DFT results

When Al2Si4O10(O2) [P-1] is calculated with r²SCAN+rVV10, the magnetic moment per atom is 0.00 μ_B/atom.

We ran r2SCAN on Ca3Sc4O9 [R3] and found that its magnetic moment per atom is 0.00 μ_B/atom.

When LiIn5Se4S4 [F-43m] is calculated with r²SCANh, the magnetic moment per atom is 0.00 μ_B/atom.

We ran r2SCAN on MoSi2O7 [Cc] and found that its magnetic moment per atom is 0.00 μ_B/atom.

When Mg4Zn7O11 [R-3m] is calculated with r2SCAN, the magnetic moment per atom is 0.00 μ_B/atom.

We ran HSE06 on RbCa2Mo2O8(OH)·H2O [Cm] and found that its magnetic moment per atom is 0.00 μ_B/atom.

We ran r2SCAN on Cs2SrF4 [I4/mmm] and found that its magnetic moment per atom is 0.00 μ_B/atom.

We ran r2SCAN on CaMg4Se5 [I4/m] and found that its magnetic moment per atom is 0.00 μ_B/atom.